Calculations on Ga replacing Si (site 3 of 4) in ordered Hf0.5Ti0.5Si2 [Amm2, #38] (5% Ga doping) with DFT (PBEsol) yield an a of 3.599 Å, a unit cell dimension b of 3.594 Å, a c-axis length of 13.90 Å, a mean distance between the dopant and its 8 nearest neighbours of 2.657 Å and a relative change in volume per atom of 0.420 %. With r2SCAN meta-GGA, we obtain for a freestanding sheet of LiTa2S4 [P-3m1, #164] (1 ML) a N(E) within ~0.2 eV of E_F of 0.343 states/eV per atom. With LDA (VWN), we obtain for the (0001) facet of Au2Cu [P-3m1, #164] (19.8 Å thick layer) (remark: doubtful: the k-mesh, or the interpolation on it, may be too coarse) a N(E) within ~0.2 eV of E_F of 0.292 states/eV per atom. With DFT-LDA, we obtain for a neutral O-site vacancy (site 1 of 2) in ordered Hf0.75Zr0.25O2 [I-42m, #121] (24-atom host supercell, chemical potentials taken from the elemental phases) (remark: doubtful: it includes the strain energy of another functional's geometry) an E_form of 6.80 eV.